Q: What does PET-OMAD-S (machine-learned potential) give for Al$_2$In$_2$N$_3$P (Pmm2) (+1.5% uniaxial deformation along [100])?
A: The energy difference ΔE with respect to the unstrained lattice is 1.552 meV atom⁻¹ and the uniaxial tensile stress (negative in compression) is 2.247 GPa.

Q: What does MACE-MPA-0 (machine-learned potential) give for HgCdPdEu (F-43m)?
A: The frequency of the lowest Γ-point optical mode (negative values denote imaginary frequencies) is 46.29 cm-1.

Task: estimate the PBE result for LuYLa$_2$O$_6$ (P3m1).
Answer: unit cell dimension a 3.794 Å, unit-cell parameter c 11.94 Å, theoretical density 7.115 g/cm^3, average nearest-neighbour interatomic distance 2.337 Å, shortest La–neighbor distance in the first coordination shell 2.302 Å and longest La–neighbour distance in the first coordination sphere 2.731 Å

When NiO (bunsenite, Fm-3m) is measured, the bulk modulus is 195 GPa (adiabatic, compression data refitted with Birch-Murnaghan equation).
Task: estimate the PBEsol result for NiO (P42/mmc).
Answer: B$_0$ 211 GPa